Computed values

| Compound | Space group | System | Theory | Work function Φ [eV] |
|---|---|---|---|---|
| Au3Ag2In2 | P-1 | (001) surface, 6.6 Å film | PBEsol | 3.97 |